Calculations on MnFe5PtNi (space group Amm2, #38) with GAM yield a N(E) within ~0.2 eV of EF of 0.769 states/eV per atom, a DOS spin polarization near EF of -59.30 % and a max. atomic spin moment ms of 3.703 μ_B. Calculations on TiMnS8 (space group P422, #89) with r2SCAN meta-GGA yield a crystal density of 3.436 g cm⁻³, a mean nearest-neighbour (NN) spacing of 2.208 Å, an a-axis length of 5.354 Å, a cell parameter along the c axis of 6.058 Å and a ⟨d⟩ from the S site to its 5 NNs of 2.530 Å. Calculations on NdCuIn3 (space group I4mm, #107) with HSE06 hybrid DFT yield a N(E) within ~0.2 eV of EF of 0.252 states/eV per atom, a DOS spin polarization near EF of -1.88 % and a max. atomic spin moment ms of 3.094 μ_B. With r2SCAN meta-GGA, we obtain for Ta5Se4 (space group I4/m, #87) an incompressibility of 142 GPa. With PET-OMAD-S (machine-learned potential), we obtain for In2Ga4AlP7 (space group R3m, #160) a VRH shear modulus G of 37.39 GPa, an aggregate Young's modulus Y (VRH) of 95.88 GPa, a c11 of 129.2 GPa, a c12 of 47.85 GPa, a c13 of 40.23 GPa and a c33 of 145.8 GPa. With DFT (PBEsol), we obtain for InSiO3 (space group P-31m, #162) (constrained to the InGeO3 lattice) a θD from the mean sound velocity of 466.6 K. With M05, we obtain for MgZn5S6 (space group C222, #21) (-3% uniaxial strain parallel to [001]) a calculated min. direct gap of 4.404 eV and a median photon energy hν for optical transitions of 8.634 eV. Calculations on MgNi2Ga (space group Fm-3m, #225) (constrained to the MgPd2Ga lattice) with HSE06 hybrid DFT yield a calculated band gap Eg of 0.0 eV.